Nb4AlC3 (P63/mmc), dilute Si solute / DFT (r2SCAN) (remark: it replaces Al; with a chemical potential of -0.49 eV for the replaced atom) / heat of solution with respect to the pure elemental solute 0.04 eV
palladium silicide (P$\bar{6}$2m), Pt as a dilute alloying solute / DFT (r2SCAN) (remark: it replaces Pd; with a chemical potential of -1.02 eV for the replaced atom) / heat of solution with respect to the pure elemental solute -1.21 eV
Pd$_{2}$Fe (I4/mmm), Nb as a dilute alloying solute / DFT (r2SCAN) (remark: it replaces Fe; with a chemical potential of -0.19 eV for the replaced atom) / heat of solution with respect to the pure elemental solute -0.69 eV
dicobalt nitride (Pnnm), dilute O substituting for N / DFT (r2SCAN) (remark: with a chemical potential of 0.0 eV for the replaced atom) / heat of solution with respect to the pure elemental solute -1.01 eV
W5Si3 (I4/mcm), dilute Al solute / DFT (r2SCAN) (remark: it replaces Si; with a chemical potential of -0.47 eV for the replaced atom) / heat of solution with respect to the pure elemental solute -0.21 eV
CsCl-type ruthenium monosilicide, Ag as a dilute alloying solute / DFT (r2SCAN) (remark: it replaces Si; with a chemical potential of -1.3 eV for the replaced atom) / heat of solution with respect to the pure elemental solute 0.97 eV
Pt$_{3}$Co (Pm$\bar{3}$m), Nb as a dilute alloying solute / DFT (r2SCAN) (remark: it replaces Co; with a chemical potential of -0.44 eV for the replaced atom) / heat of solution with respect to the pure elemental solute -2.86 eV
Cu$_{3}$AsS$_{4}$ (P$\bar{4}$3m), La as a dilute alloying solute / DFT (r2SCAN) (remark: it replaces As; with a chemical potential of -0.7 eV for the replaced atom) / heat of solution with respect to the pure elemental solute -5.15 eV
Co2B (I4/mcm), dilute Zn solute / DFT (r2SCAN) (remark: it replaces Co; with a chemical potential of 0.0 eV for the replaced atom) / heat of solution with respect to the pure elemental solute 0.71 eV
Fe$_{2}$WP$_{12}$ (Pbcn), Y as a dilute alloying solute / DFT (r2SCAN) (remark: it replaces W; with a chemical potential of -1.56 eV for the replaced atom) / heat of solution with respect to the pure elemental solute -1.26 eV
α-zirconium, Sc as a dilute alloying solute / DFT (r2SCAN) (remark: it replaces Zr) / heat of solution with respect to the pure elemental solute -0.13 eV / E$_{sol}$ at the solubility limit 0.05 eV / change in volume on solute incorporation 0.1 Å³ per solute atom / vacancy–solute binding energy at the most strongly binding neighbor site -0.03 eV
tetragonal tungsten disilicide (I4/mmm), Se as a dilute alloying solute / DFT (r2SCAN) (remark: it replaces Si; with a chemical potential of -0.46 eV for the replaced atom) / heat of solution with respect to the pure elemental solute 2.24 eV
Ti2AlN (P63/mmc), dilute Au solute / DFT (r2SCAN) (remark: it replaces Al; with a chemical potential of -0.78 eV for the replaced atom) / heat of solution with respect to the pure elemental solute -0.59 eV
ThRu2Si2 (I4/mmm), dilute Mo solute / DFT (r2SCAN) (remark: it replaces Ru; with a chemical potential of -1.35 eV for the replaced atom) / heat of solution with respect to the pure elemental solute 0.43 eV
Y3Ag2Al7 (R-3m), dilute Ru solute / DFT (r2SCAN) (remark: it replaces Al; with a chemical potential of -0.44 eV for the replaced atom) / heat of solution with respect to the pure elemental solute -0.86 eV
C54 TiGe2 (Fddd), dilute Ru solute / DFT (r2SCAN) (remark: it replaces Ti; with a chemical potential of -1.33 eV for the replaced atom) / heat of solution with respect to the pure elemental solute 0.06 eV
BiY$_{2}$O$_{2}$ (I4/mmm), Sr as a dilute alloying solute / DFT (r2SCAN) (remark: it replaces Y; with a chemical potential of -2.72 eV for the replaced atom) / heat of solution with respect to the pure elemental solute -1.29 eV
D019 Co$_{3}$W (P6$_{3}$/mmc), Sb as a dilute alloying solute / DFT (r2SCAN) (remark: it replaces W; with a chemical potential of 0.0 eV for the replaced atom) / heat of solution with respect to the pure elemental solute 1.01 eV
diyttrium carbide electride (R$\bar{3}$m), Si as a dilute alloying solute / r2SCAN+rVV10 (remark: it replaces C; with a chemical potential of -1.28 eV for the replaced atom) / heat of solution with respect to the pure elemental solute -0.41 eV
NiCo$_{7}$Si$_{16}$ (Fm$\bar{3}$m), dilute B substituting for Si / DFT (r2SCAN) (remark: with a chemical potential of -0.25 eV for the replaced atom) / heat of solution with respect to the pure elemental solute 1.74 eV
dizirconium silicide (I4/mcm), Sb as a dilute alloying solute / DFT (r2SCAN) (remark: it replaces Si; with a chemical potential of -2.48 eV for the replaced atom) / heat of solution with respect to the pure elemental solute -1.96 eV
Al$_{3}$V$_{12}$C$_{8}$ (P6$_{3}$/mcm), Ag as a dilute alloying solute / DFT (r2SCAN) (remark: it replaces Al; with a chemical potential of -0.76 eV for the replaced atom) / heat of solution with respect to the pure elemental solute 0.65 eV
Mg2NiRh5B2 (P4/mbm), dilute Hf solute / DFT (r2SCAN) (remark: it replaces Mg; with a chemical potential of -1.52 eV for the replaced atom) / heat of solution with respect to the pure elemental solute -3.11 eV
fcc aluminum, As as a dilute alloying solute / DFT (r2SCAN) (remark: it replaces Al) / heat of solution with respect to the pure elemental solute 0.65 eV / E$_{sol}$ at the solubility limit 1.90 eV / change in volume on solute incorporation 2.9 Å³ per solute atom / vacancy–solute binding energy at the most strongly binding neighbor site 0.24 eV
fcc copper, Zn as a dilute alloying solute / DFT (r2SCAN) (remark: it replaces Cu) / heat of solution with respect to the pure elemental solute -0.28 eV / E$_{sol}$ at the solubility limit 0.02 eV / change in volume on solute incorporation 1.7 Å³ per solute atom / vacancy–solute binding energy at the most strongly binding neighbor site 0.09 eV
silver subfluoride (Ag2F) (P-3m1), dilute Mn solute / DFT (r2SCAN) (remark: it replaces Ag; with a chemical potential of -0.2 eV for the replaced atom) / heat of solution with respect to the pure elemental solute -1.57 eV
BiNiZr (F$\bar{4}$3m), Te as a dilute alloying solute / DFT (r2SCAN) (remark: it replaces Bi; with a chemical potential of -0.38 eV for the replaced atom) / heat of solution with respect to the pure elemental solute -0.81 eV
HfRh (Pm-3m), dilute Ba solute / DFT (r2SCAN) (remark: it replaces Hf; with a chemical potential of -0.45 eV for the replaced atom) / heat of solution with respect to the pure elemental solute 2.08 eV
NiPt3 (P4/mmm), dilute Y solute / DFT (r2SCAN) (remark: it replaces Pt; with a chemical potential of -0.03 eV for the replaced atom) / heat of solution with respect to the pure elemental solute -2.98 eV
MoTaN (P4/nmm), dilute O substituting for N / DFT (r2SCAN) (remark: with a chemical potential of -2.13 eV for the replaced atom) / heat of solution with respect to the pure elemental solute -2.99 eV
Sn$_{2}$Zr (Fddd), Al as a dilute alloying solute / DFT (r2SCAN) (remark: it replaces Sn; with a chemical potential of -0.11 eV for the replaced atom) / heat of solution with respect to the pure elemental solute 0.06 eV
auricupride (AuCu$_{3}$), Ca as a dilute alloying solute / DFT (r2SCAN) (remark: it replaces Cu; with a chemical potential of -0.03 eV for the replaced atom) / heat of solution with respect to the pure elemental solute 0.29 eV